Ca6Mn2Sn7 [C2/m]
functional: PBE
ΔEf: -0.47 eV atom⁻¹

Ti2Sn3O10 [Cmmm]
functional: PBEsol
remark: doubtful: it includes the strain energy of another functional's geometry
ΔEf: -2.31 eV atom⁻¹

Sn2SSe2Te [P-3m1]
functional: MACE-MPA-0 (machine-learned potential)
remark: doubtful: it includes the strain energy of another functional's geometry
ΔEf: -0.09 eV atom⁻¹

ordered In0.25Al0.75N [P3m1]
functional: PBE
remark: doubtful: it includes the strain energy of another functional's geometry
ΔEf: -0.93 eV atom⁻¹